Calculated properties

Calculations on tetragonal ZrSr2O3F2 in P4/nmm, No. 129 (lattice parameters set to Sr2TiO3F2 values) with r2SCAN yield a calculated electronic band gap of 4.54 eV.